RPBE run on Co in Fm-3m, Ar migration by the interstitial mechanism, ferromagnetic (remark: not checked against measurements; the small cell strains the interstitial, raising its energy; the small cell strains the saddle, raising its energy) finished: Em (3D diffusion, without ZPE) = 0.39 eV, 3D migration energy barrier Em with zero-point correction = 0.36 eV
PBE0-D3(BJ) on r2SCAN+rVV10 geometries run on amorphous SiBCN with 8% H (modelled as Si28B24N54C8H10), reaction B-N + HBr → B-Br + H-N of one molecule with one B-N bond, at one 1.44 Å bond picked as typical, with the attacked B bonded to 2 N and 1 C, and the leaving N to 1 H and 2 B at angles of 104° and 114° to the bond (remark: the same calculation in r2SCAN+rVV10 missed its lab check on reaction energies; the glass is a bond-switching model; this glass's gap and easiest reactions may be those of defects; the molecule splits at another bond first) finished: energy of reaction from the separated gas molecule and glass, negative when energetically favored = -0.95 eV
rev-vdW-DF2 run on elementary step Si3H8* → SiH3SiH2SiH2* + H* on the Si termination of Mo3Si(110) at 14.8 nm⁻² F precoverage, periodic surface cell of 1.35 square nanometres (remark: this method missed its lab check on clean surfaces' barriers; the layer has a lower arrangement that the search missed; the surface itself rearranges; counts from the reactant's rearranged layer; the top may be too high, as its layer is in a higher form than the reactant's; may include a further rebuilding of the surface; any barrier to entering the layer is left out) finished: ETS relative to the gas-phase reactant = 0.14 eV
PBEsol ΔSCF on HSE06 geometries run on SiO2/4H-SiC(1-100), C atom (bonded to 4 Si at 1.86 to 1.95 Å; 3.1 Å from the defect's centre; 3.7 Å into the 4H-SiC from the interface) at a C vacancy (charge +2; 5.6 Å into the 4H-SiC from the interface) in a stack (remark: atoms' shifts narrowly missed their lab check; one small model of the interface) finished: C 1s binding energy minus its average over interior sites of the 4H-SiC without the defect = 0.90 eV, initial-state contribution to the C 1s core-level shift relative to the mean line position inside defect-free 4H-SiC = 1.04 eV, final-state contribution to the C 1s core-level shift relative to the mean line inside defect-free 4H-SiC = -0.14 eV
optB88-vdW//rev-vdW-DF2 run on Pt(CH3)3Cp adsorbed on Si-terminated PtSi(011) (axes b < a < c) precovered with 17.7 Pt per nm², periodic surface cell of 1.58 square nanometres (remark: the same calculation in rev-vdW-DF2 missed its lab check on clean surfaces) finished: formation energy (against Pt(CH3)3Cp(g)) = -2.05 eV
HSE06 ΔSCF on r2SCAN+rVV10 geometries run on pristine monoclinic ZrO2(-111), surface Zr atom (bonded to 5 O, and to O of the adsorbate; 1.1 Å below the adsorbate-free surface's top heavy atom) beside intact adsorbed CF3COOH, surface coverage 0.75 nm⁻² (remark: its lab check passed, but had no case like this; at best metastable, as a reacted form is lower; a bond of the surface opens; less sure for a transition metal in a compound) finished: binding energy offset of the zirconium 3d5/2 photoemission peak from the substrate's own peak = -0.05 eV
DFT (r2SCAN) run on amorphous oxide with a metal composition of In:Ga:Zn = 3:2:1, O atom (bonded to 1 In, 1 Ga and 2 Zn; to 1 Ga and 2 Zn without the defect; 3.76 Å from the defect) at an O vacancy holding one H (charge -1; as H on metal; the missing O was bonded to 1 In, 1 Ga and 2 Zn; nearest metals Ga at 1.8 Å, Zn at 1.8 Å, In at 2.4 Å, Zn at 2.4 Å and Ga at 2.6 Å) (remark: not checked against measurements; a learned potential made the glass; it may ionize in a larger cell; metals trap two of the electrons, and in HSE06 such forms are almost never as stable as charge +1; without the cell's charged background, about 0.2 eV higher per unit of positive charge; with the core hole its sign may differ) finished: initial-state oxygen 1s core-electron binding energy minus its mean value in the film without defects = 0.07 eV, O 1s binding energy shift without final-state effects, relative to the same atom in the absence of the defect = 0.05 eV
PBEsol on HSE06 geometries run on magnesia (MgO), B_Mg-Ti_Mg pair, charge +1, spin 1, about C1 symmetry, nucleus: B with 3 O at 1.39 to 1.40 Å and 3 Mg at 2.40 to 2.46 Å, part of the defect, 3.13 Å from the atom with the most spin finished: isotropic ¹¹B hyperfine coupling constant = 16.4 MHz, ¹¹B anisotropic hyperfine constant b (A∥ = a + 2b) = 0.95 MHz, ¹¹B nuclear quadrupole coupling eQV_zz/h = 3.04 MHz, net unpaired spin inside the atomic Voronoi polyhedron = 0.033 electrons
RPBE//rev-vdW-DF2 run on the reaction Co(acac)2* → Co(CH3C(O)CHC(CH2)O)(acac)* + H* on Co/Si-terminated CoSi(100) precovered with 1.9 acac per nm², 1.56 nm² cell, acac: acetylacetonate (remark: the reactant is unbound in this method, so this means little) finished: ETS − EIS, with the adsorbed reactant as initial state = 2.47 eV
hybrid DFT (HSE06) run on near-interface In vacancy at HfO2 on In-terminated InAs(001), 0.2 Å into the InAs from interface 2, the lower cation-terminated (001) face of InAs against HfO2, at a site bonded to 2 As + 3 O, Fermi level at the VBM of InAs, against tetragonal In (remark: one site in one model; includes a wider rearrangement of the stack; the defect moves or rebonds away from this site; not converged with the cell's size; a hybrid's energy for a metal is a doubtful reference; not checked against measurements) finished: E_form(q = +1) = 1.40 eV, E_form(q = -3) = 3.98 eV
r2SCAN+rVV10 run on bare ZrN(100), etch step *Zr + *NH2 + HCl(g) → *Zr-Cl + NH3(g) (HCl turning NH2 into NH3; once the site has reacted with 2 HCl), 1.36 nm² cell (remark: not checked against measurements; a barrierless path may exist; a better way to the gas may need less; a higher saddle may lie on the way; the saddle covers only a later part of the step) finished: overall barrier height with desorption, max(Ej − Ei) for state j after state i = 1.54 eV
rev-vdW-DF2 run on bare Ru(0001), ordered monolayer of the carboxylic acid C12H22O2 (R-COOH → RCOO* + ½ H2, R = undec-10-enyl), 3.97 molecules per nm², 1 per cell (remark: not checked against measurements) finished: monolayer formation energy per molecule from the uncoated substrate and the vapor (negative values favorable) = -2.10 eV, ΔE_rxn per unit area (vs uncoated surface + gas, negative if exothermic) = -8.3 eV/nm², work function of the bare surface = 5.34 eV